DFT results

a-In–Ga–Zn–O with cation ratio In:Ga:Zn = 3:1:1, O atom (bonded to 2 In and 1 Ga; 3.18 Å from the defect) at an O vacancy (charge +2; the missing O was bonded to 4 In; nearest metals In at 2.2 Å, In at 2.6 Å, In at 2.7 Å, In at 3.1 Å and In at 3.6 Å)
functional: DFT-r2SCAN
remark: such values missed their lab check; a learned potential made the glass
oxygen-17 quadrupolar coupling C_Q: 5.16 MHz
ηQ: 0.51